First-principles data

1. CdAlS2Cl in P2/m: PBE (remark: doubtful: it includes the strain energy of another functional's geometry) ΔHf -0.7 eV per atom
2. ZrPdSi2 in Pmn21, orthorhombic: PBE (remark: doubtful: it includes the strain energy of another functional's geometry) ΔHf -0.6 eV per atom
3. hcp rhenium in P63/mmc, hexagonal, uniaxial strain ∥ [1-100]: -0.8%: PBE (remark: doubtful) ⟨vF⟩ 5.018 10⁵ m/s
4. LiCa3MgB3N6 in R-3m, rhombohedral, (0001)-plane biaxial strain: +1.2%: BLYP energy relative to the unstrained structure 2.216 meV per atom, average in-plane stress (σxx + σyy)/2 (tensile > 0) 2.235 GPa
5. TmNiGe3 in Cmmm, orthorhombic: PBE ΔHf -0.5 eV per atom
6. WTiV2Si4 in Pmm2, -2.25% biaxial strain in the (100) plane: RPBE density of states N(E) averaged over approximately EF ± 0.2 eV 0.487 states/eV per atom
7. Au2Ga2S3Se in P3m1, on the lattice of In2Ga2S3Se: PBE+D3(BJ) mean nearest-neighbour (NN) spacing 2.410 Å, avg. NN distance at the Au site (4 neighbors) 2.441 Å
8. Ir2Ni6GeSi7 in Pm, -1% biaxial strain in the (001) plane: r2SCAN density of states N(E) averaged over approximately EF ± 0.4 eV 0.254 states/eV per atom, energy relative to the unstrained structure 2.507 meV per atom, average in-plane stress (σxx + σyy)/2 (tensile > 0) -3.227 GPa
9. Pb3ZrTi2O9 in Cmm2, orthorhombic, under 7.5 GPa pressure: PBE calculated lowest direct band-gap energy E_dir 2.503 eV
10. PtNi2Si6 in P-3m1, trigonal: PBE ΔHf -0.4 eV per atom
11. Nb6CdIn in Pm-3, cubic: PET-OMat-S (machine-learned potential) cell volume per atom 19 Å³ per atom
12. Mn2PCl in R-3m, rhombohedral: SevenNet-0 (machine-learned potential) (remark: not the ground state) cell volume per atom 18 Å³ per atom